First-principles data

When the band of the As-H stretch of AsH2 bonded to Si (the lower in wavenumber of 2 such; one mode per cell) at the reacting site after the step AsH3(g) → AsH2* + H* (at neighbouring atoms of two dimers in one row (bare Si and bare Ge)) on clean Si(001)-2×1 (2.4 nm² cell) is calculated with rev-vdW-DF2 (remark: the product may have lower forms), the harmonic wavenumber is 2018 cm-1.
We ran HSE06 at r²SCAN's lattice on F on O's site next to interstitial F in alpha-quartz SiO2 (P3221) (charge 0, C1 symmetry, local vibrational mode: the 2nd highest of 2, in a phonon gap) (remark: its lab check passed, but had no case like this; may lie within the host's longitudinal optical band) and found that its harmonic wavenumber is 912 cm-1.